(110)-oriented NbSe4 surface in P4/mcc, No. 124 | r2SCAN meta-GGA | work function 4.20 eV
(112)-oriented HfZr4C5 surface in I4/mmm, No. 139 | DFT (PBEsol) | work function 3.82 eV
Zr2Ta3Ge4 in Pnma, (121) surface | r2SCAN meta-GGA | work function 4.37 eV
SrCu4Sn2 in I4/mcm, (101) surface | DFT (PBEsol) | work function 3.93 eV